First-principles data

- adsorbate-free monoclinic ZrO2(-111) surface, ordered monolayer of the phosphonic acid C18H39O3P (R-PO(OH)2 → RPO3H* + H*, R = octadecyl, H* on a surface anion), 1-molecule cell, 2.25 molecules/nm²: rev-vdW-DF2 (remark: this kind of calculation missed its lab check; such changes were mostly too negative; protons moved, so the layer isn't quite the equation's product) work function shift ΔΦ on coating (vacuum-level step, excluding band bending) -1.08 eV
- layered hexagonal (held flat) GaN with Ca on 8.33% of the cation sites and Ta on 4.17% of the cation sites, stress-free, one quasi-random Ga42Ca4Ta2N48 cell: r²SCAN+rVV10 effective coordination number of nitrogen 3.6, mean N bond length 1.970 angstrom
- amorphous InGaZnO4 with 6.9 OH/nm², reaction O-AlCl2* + H2O → O-AlCl(OH)* + HCl (co-reactant's ligand exchange; following O-H* + AlCl3 → O-AlCl2* + HCl; the grafted Al is bonded to one O and one OH of the surface), cell cross-section 1.16 nm² parallel to the surface: ωB97M-V//r²SCAN+rVV10 (remark: not checked against measurements; one patch of a glass that a learned potential made) E_ads of the unreacted molecule (negative = bound) -0.94 eV, E(separated products) − E(separated reactants) 0.39 eV, reaction energy at the most stable site found, from separated reactants to separated products 0.25 eV, reaction energy excluding product desorption (separated reactants to adsorbed products) -0.03 eV, desorption energy of the volatile product 0.42 eV
- reaction MoH2Cp2* + H* → MoH2(Cp)* + CpH* on Mo(110): optB88-vdW//rev-vdW-DF2 (remark: the same calculation in rev-vdW-DF2 missed its lab check; the saddle is only one stage's, and another may be higher; a lower minimum lies just before the saddle; DFT didn't follow the whole path; the top lies below the separated reactants or products) activation energy relative to the separately adsorbed reactants -0.34 eV
- gas-phase reaction e + Pb(OH) → Pb⁺ + OH + 2e: B2GP-PLYP-D3(BJ)//ωB97X-D3(BJ) (remark: not checked against measurements) 0 K thermochemical threshold energy 9.81 eV
- removal of PF3 from gaseous RuH(PF3)2 to leave RuH(PF3): ωB97M-V//ωB97X-D3(BJ) (remark: not checked against measurements) ΔE_diss(0 K) 1.49 eV
- the reaction CH2NH2* → CHNH2* + H* on Al-terminated RuAl(100): rev-vdW-DF2 TS C···H distance (bond cleavage) 1.99 angstrom, imaginary frequency of the transition state (magnitude, rigid slab) 465 1/cm, net QTAIM charge on the adsorbate in the transition state -0.91 e, ZPVE correction to the forward barrier height -0.18 eV
- amorphous Al2O3 with 7.2 OH groups/nm², surface Al atom (bonded to 4 O, and to N of the adsorbate; 1.7 Å below the adsorbate-free surface's top heavy atom) beside intact adsorbed trimethyl(pyrrolidino)silane, adsorption density 0.90 nm⁻²: PBEsol ΔSCF on r²SCAN+rVV10 geometries (remark: its lab check passed, but had no case like this; one small patch, and a learned potential made the glass; the surface is metastable, as it has a lower form; its calibration, in a metal, may not carry over; a bond of the surface opens) Al 2p3/2 binding energy (referenced to the vacuum level of the adsorbate-free surface, calibrated to one measured line) 79.66 eV